DFT results

substitutional Zn on the Al site at the Σ3 (112)[1$\bar{1}$0] symmetric tilt grain boundary of CsCl-type RuAl, Γ = 1/0.87 atoms/nm²
functional: RPBE
remark: not checked against measurements
solute binding energy at the most stable site relative to a substitutional site in bulk RuAl, negative if bound: -0.28 eV